Simulation summary

MN12-SX gives Sc₂C₃N₆ (space group C2/m) a calculated band-gap energy of 2.8 eV.
ωB97X predicts that Ge₃P₄ (space group P-43m) has a calculated band-gap energy of 4.9 eV.